With PW6B95-D3(BJ)//ωB97X-D3(BJ), we obtain for the pre-reactive complex for the protonolysis reaction PtCl2(CO)2 + HCOOH → Pt(HCOO)Cl(CO)2 + HCl in the gas phase (in the singlet electronic state) (remark: not checked against measurements) a ΔH_298 with respect to the isolated reactants of -33.4 kJ/mol.
Calculations on CCHCCHCHCC adsorbed on Ru(0001) with optB88-vdW//rev-vdW-DF2 (remark: the same calculation in rev-vdW-DF2 missed its lab check) yield a ΔE<sub>f</sub> [CH<sub>4</sub>(g)/H<sub>2</sub>(g) reference] of 7.32 eV.
With r2SCAN meta-GGA, we obtain for a Ga atom (bonded to 5 O; 3.64 Å from the defect) at an O vacancy (charge +2; the missing O was bonded to 2 In, 1 Ga and 1 Zn; nearest metals In at 2.3 Å, Zn at 2.4 Å, In at 2.4 Å, Ga at 2.7 Å and Zn at 3.2 Å) in a-InGaZnO<sub>4</sub> obtained at a quenching rate of 3 K ps⁻¹ (remark: not checked against measurements; a learned potential made the glass; without the cell's charged background, about 0.2 eV higher per unit of positive charge; with the core hole its sign may differ) an initial-state Ga 1s binding energy relative to the average for gallium in the defect-free film of 0.65 eV and an initial-state contribution to the Ga 1s binding energy shift, referenced to the same atom with no defect present of 0.35 eV.
With r2SCAN meta-GGA, we obtain for an O atom (bonded to 3 In; 2.75 Å from the defect) at interstitial H (charge +1; as a hydroxyl; nearest metals Zn at 2.3 Å, In at 2.6 Å, In at 2.7 Å, In at 2.8 Å and In at 2.8 Å) in amorphous In-Zn-O with In:Zn = 2:1 (remark: such values missed their lab check; a learned potential made the glass) a NQCC C_Q for ¹⁷O of 3.39 MHz and an EFG asymmetry parameter η of 0.57.
Calculations on an O atom (neighbours Ga at 1.85 Å (which has 4 O), Ga at 1.88 Å (4 O), In at 2.12 Å (5 O); 2.57 Å from the defect) at an O vacancy (charge 0; the missing O was bonded to 1 In, 1 Ga and 1 Zn; nearest metals Zn at 1.5 Å, Ga at 1.6 Å, In at 2.5 Å, Ga at 3.1 Å and Ga at 3.1 Å) in amorphous oxide with a metal composition of In:Ga:Zn = 1:3:2 (1 eV broadening, energy scale calibrated to ZnO's measured peak) with r2SCAN with a full core hole (remark: such values missed their lab check; a learned potential made the glass) yield an O K-edge absorption onset at a cross section of 0.25 Mb of 531.99 eV, an absorption-weighted mean photon energy ⟨E⟩ at the O K edge from 528 to 548 eV of 538.68 eV, an O K-edge XAS peak position (1st of 5 peaks) of 533.6 eV, a photon energy of O K-edge absorption peak 2 of 5 of 535.1 eV, an O K-edge XANES peak position (peak 3 of 5) of 537.6 eV and a X-ray absorption peak energy E<sub>p</sub> (O K edge, 4th of 5 peaks) of 542.2 eV.
With r2SCAN on r2SCAN+rVV10 geometries, we obtain for the adsorbed product of the step WF6 → WF5* + F* on adsorbate-free W (110) facet (coverage 0.88 per nm²) (remark: the product may have lower forms) a WF after adsorption of 5.74 eV.
Calculations on the aqueous GeH(SiH<sub>3</sub>)<sub>2</sub>-SiH<sub>3</sub> + OH⁻ reaction (Ge–Si cleavage, SiGe cluster model) (3 further explicit waters, etchant at 1 mol/L, direct path with no adduct) with r2SCAN-D4/SMD//B3LYP-D4 (remark: this method missed its lab check) yield a Gibbs free energy of the reactant complex relative to the separated reactants at 25 °C of 30.3 kJ/mol, a Gibbs free energy change from the separated reactants to the bond-cleaved intermediate bearing a new group on the central atom at 25 °C of 115.7 kJ/mol, a G(TS2) − G(separated reactants) for H transfer at 25 °C of 114.4 kJ/mol and a Gibbs free energy change from the separated reactants to the product complex at 25 °C of 36.7 kJ/mol.
Calculations on the reaction Mo((CH3)3CN)Cl2* → MoCl2* + (CH3)3CN* on Mo(110) with harmonic transition-state theory on optB88-vdW//rev-vdW-DF2 (remark: the same calculation in rev-vdW-DF2 missed its lab check on barriers) yield a log10 of the reverse rate coefficient in s⁻¹ per surface site at 300 °C, for unit coverages of the reacting species of -0.1.
Calculations on a free-standing 0.62 nm thick (010) film of TiSi2 [Fddd] (with a the shortest axis and c the longest, 9 atomic layers, both faces Si-terminated and cut 0.72 Å above the next Ti layer, with 4.9 Cl atoms/nm² adsorbed in an ordered layer on the top face) with RPBE on rescaled r2SCAN geometries (remark: not checked against measurements) yield an adsorption energy per Cl atom relative to ½ Cl<sub>2</sub> (negative = bound, no ZPE) of -2.14 eV.
Calculations on the aqueous equilibrium [Mn(NH2OH)(H2O)5]²⁺ ⇌ [Mn(NH2OH)(OH)(H2O)4]⁺ + H⁺ (ligand, in any protonation state: hydroxylamine) with ωB97M-V/C-PCM//B3LYP-D4 with no outer waters and a literature proton hydration energy (remark: the same calculation in ωB97M-V/SMD missed its lab check) yield an acidity constant pK_a at 25 °C of 4.1.
With ωB97X-D3(BJ), we obtain for the ligand-exchange pathway from SiH<sub>2</sub>I<sub>2</sub> + Zn(C<sub>2</sub>H<sub>5</sub>)<sub>2</sub> to SiHI<sub>2</sub>CH<sub>2</sub>CH<sub>3</sub> + ZnH(C<sub>2</sub>H<sub>5</sub>) in the gas phase an activation entropy ΔS‡ at 298 K and 1 bar for the singlet pathway from isolated reactants of -179.3 J/(mol K) and a ZPE contribution to ΔH‡ relative to the separated reactants on the singlet surface of 3.2 kJ/mol.
Calculations on the Si + Ir system (two neutral atoms in free space) (lowest electronic state found, relative to the separate atoms) with scalar-relativistic PBE0 (remark: not checked against measurements) yield an interaction energy at a separation of 0.6 Å of 844.8 eV, an interaction energy at a separation of 0.7 Å of 498.2 eV and an interaction energy at a separation of 0.8 Å of 304.8 eV.